r2SCAN-D4//ωB97X-D3(BJ) run on an intermediate of the gas-phase oxidative addition Ru(acac)2(CO) + SiH4 → RuH(SiH3)(acac)2(CO), singlet, with both the old and the new bonds; acac: acetylacetonate (remark: not checked against measurements) finished: relative enthalpy at 298 K (vs. separated reactants) = -87.3 kJ mol⁻¹
r2SCAN meta-GGA run on cubic ruthenium aluminide (RuAl) (space group Pm-3m), Nb_Al at the (110) APB, fault vector 1/2[1-11], slid laterally off the ideal configuration finished: Q_Bader(Nb), site nearest the fault plane = 1.22 e, nearest-neighbor distance of Nb on the site nearest the fault plane = 2.567 Å, dNN(Nb) far from the fault = 2.622 Å, relaxation volume far from the fault = 5.3 Å^3
PBEsol on r2SCAN geometries run on Rh (space group Fm-3m), Ag migration by the vacancy mechanism, on Rh's site, paired with a vacancy of Rh (remark: not checked against measurements) finished: migration energy for three-dimensional diffusion = 2.04 eV, energy of the highest solute–vacancy exchange transition state above the lowest-energy solute–vacancy pair = 1.21 eV, solute–vacancy binding energy (positive = attractive) = 0.23 eV
LAK ΔSCF on r2SCAN geometries run on Mo(110)–amorphous SiO2–Mo(110) junction with O added at an areal density of 1.8 nm⁻², O atom (bonded to 1 Si at 1.66 Å and 2 Mo at 2.11 to 2.29 Å; 1.7 Å into the amorphous SiO2 from the electrode's outer plane) in a stack (remark: atoms' shifts narrowly missed their lab check; one small model of the interface; the stack has a lower, rebuilt form; the shift's zero is unsure by a few tenths of an eV) finished: ΔEB(O 1s) relative to the a-SiO2 average taken 3–5.5 Å from the metal electrode = -2.06 eV
r2SCAN meta-GGA run on a-GaZnO (Ga:Zn = 5:1), O atom (bonded to 2 Ga and 1 Zn; 2.48 Å from the defect) at interstitial H (charge -1; as a hydroxyl; nearest metals Ga at 2.3 Å, Ga at 2.4 Å, Ga at 2.4 Å, Ga at 2.9 Å and Ga at 3.0 Å) (remark: not checked against measurements; a learned potential made the glass; metals trap two of the electrons, and in HSE06 such forms are almost never as stable as charge +1; without the cell's charged background, about 0.2 eV higher per unit of positive charge; with the core hole its sign may differ) finished: initial-state O 1s binding energy relative to the average for oxygen in the defect-free film = -0.49 eV, O 1s binding energy shift in the initial-state approximation, relative to the same atom without the defect = -0.42 eV
ωB97M-V with measured sublimation enthalpies run on reaction Ru(PhEt)(chd)(g) + 11 O2(g) → Ru(s) + C6H6(g) + 8 CO2(g) + 6 H2O(g), PhEt: ethylbenzene, chd: 1,3-cyclohexadiene (remark: this method missed its lab check) finished: heat of reaction at 298 K (ΔH) = -48.20 eV
r2SCAN meta-GGA run on rutile SnO2 (space group P42/mnm), interstitial H, in the lowest form on its migration path (remark: not checked against measurements) finished: lowest principal elastic dipole moment at charge +1 and EF = Ev (positive sign: defect expands the lattice) = -2.8 eV, P2 (principal elastic dipole components ordered P1 ≤ P2 ≤ P3, positive = expansive), q = +1, EF = E_VBM = 2.9 eV, highest principal component of the elastic dipole tensor, P_max (charge state +1, Fermi level at the valence band maximum, positive for expansion of the host) = 7.9 eV
DFT (PBEsol) run on tetragonal LaRhIn5 (space group P4/mmm), at the r2SCAN equilibrium geometry finished: G/A (ballistic) across (001) = 0.369 ×10¹⁵ S/m², G/A (ballistic) across (100) = 0.443 ×10¹⁵ S/m², G/A (ballistic) across (110) = 0.474 ×10¹⁵ S/m², G/A (ballistic) across (101) = 0.432 ×10¹⁵ S/m², G/A (ballistic) across (111) = 0.455 ×10¹⁵ S/m²
ωB97M-V without VV10//ωB97X-D3(BJ) run on gaseous SiI(NMe2), name: (dimethylamido)iodosilicon finished: μ = 3.42 D
HSE06 on r2SCAN geometries run on a-InGaZnO4, Ga atom (bonded to 5 O and 1 H; to 5 O without the defect; 1.86 Å from the defect) at interstitial H (charge -1; as H on metal; nearest metals Zn at 1.7 Å, Ga at 1.9 Å, In at 3.0 Å, In at 3.3 Å and Zn at 3.4 Å) (remark: such values missed their lab check; a learned potential made the glass; usually not the lowest form at this charge) finished: ⁷¹Ga NMR quadrupolar coupling parameter C_Q = 17.2 MHz
HSE06-D3(BJ)//r2SCAN+rVV10 run on hydroxylated (0001) surface of wurtzite-type ZnO, bearing 5.6 bridging OH groups per square nanometre, reaction O-H* + O-Sn(NMe2)3* → (O)2Sn(NMe2)2* + HNMe2 (later ligand exchange; following O-H* + Sn(NMe2)4 → O-Sn(NMe2)3* + HNMe2; the grafted Sn is bonded to one O and one OH of the surface), surface cell area 1.08 nm² (remark: r2SCAN+rVV10 missed its lab check on barriers; the polar slab has an unscreened field) finished: E_act = 0.51 eV, energy barrier of the reverse surface reaction, from adsorbed products = 0.84 eV, overall kinetic barrier for reaction and desorption (largest cumulative climb between any state and a later one) = 0.81 eV
PBE0-D3(BJ)//ωB97X-D3(BJ) run on the gas-phase dissociative ionization e⁻ + BBr2I → BBr2 + I⁺ + 2 e⁻ (remark: not checked against measurements) finished: thermodynamic threshold energy at 0 K = 13.74 eV
transition-state theory on HSE06-D3(BJ)//r2SCAN+rVV10 run on Si(100)-(2×1), with one H on each dimer atom, etch step (*Si)Si(OH)3 + H2O(g) → *SiH + Si(OH)4(g) (H2O breaking the last Si-Si back bond; once the site has reacted with 2 H2O), 1.18 nm² cell (remark: r2SCAN+rVV10 missed its lab check on barriers; a higher saddle may lie on the way) finished: log10 of the rate per empty site in s⁻¹ for gas-phase reactant at 1 Torr crossing the barrier at 25 °C = -15.8, log10 of the rate per empty site in s⁻¹ for gas-phase reactant at 1 Torr crossing the barrier at 250 °C = -8.2, log10 of the rate per empty site in s⁻¹ for gas-phase reactant at 1 Torr crossing the barrier at 600 °C = -4.1, log10 of the rate constant (s⁻¹) from the adsorbed state at 25 °C = -11.6, log10 of the rate constant (s⁻¹) from the adsorbed state at 250 °C = -1.6, log10 of the rate constant (s⁻¹) from the adsorbed state at 600 °C = 3.8
r2SCAN meta-GGA run on polar Pca2₁ Hf0.5Zr0.5O2 containing Sc on 12.5% of cation sites together with compensating O-site vacancies on 3.12% of O sites, single-domain (001) epitaxial film at -2% in-plane biaxial strain, single Hf14Zr14Sc4O62 SQS, 1 ∥ long axis, 3 ∥ polarization defined relative to the fluorite phase (remark: not checked against measurements; the polar phase is strongly distorted) finished: stiffness coefficient C44 = 69 GPa, stiffness coefficient C55 = 60 GPa, stiffness coefficient C66 = 104 GPa
rev-vdW-DF2 run on surface-bound cyclo[CH2CH2CH2CHCHCH] on Si-terminated TiSi2(111) in the C54 structure finished: net charge of the adsorbed species by Bader analysis = -0.60 e, change in work function due to adsorption of one adsorbate per 1.36 nm² = -0.45 eV, highest unscaled harmonic adsorbate frequency ω_max = 3045 cm^-1
optB88-vdW//rev-vdW-DF2 run on OCHCHCO* on Co(0001) (remark: the same calculation in rev-vdW-DF2 missed its lab check) finished: ΔE_ads (negative for stable adsorption) = -2.01 eV, ΔE_form with H2O, CH4 and H2 gases as the energy reference = 3.83 eV